Calculated properties

According to r²SCAN with HSE06 band edges, Mg on Te's site in Sr2MgTeO6 (space group C2/m) (remark: further charges may be stable) has a number of unpaired electrons in the 0 charge state of 4, a number of unpaired electrons in the -1 charge state of 3, a number of unpaired electrons in the -2 charge state of 2, a number of unpaired electrons in the -3 charge state of 1 and a number of unpaired electrons in the -4 charge state of 0.00.
According to r²SCAN+rVV10 with HSE06 band edges, F on Se's site in CdZn3Se4 (space group Amm2) (site 2b at 0.5 0 0.86) has a zero-phonon energy for hole capture at a centre of charge -1 of 1.44 eV, a lattice relaxation energy for hole capture by the -1 charge state of 0.47 eV, a ⟨ħω⟩ (h⁺ capture, initial q = -1) of 20 meV, a lower bound on the Huang–Rhys factor S for hole capture in charge state -1 of 23.7, a classical barrier for nonradiative hole capture in charge state -1 of 0.50 eV and an emission peak energy for radiative hole capture in charge state -1 of 0.97 eV.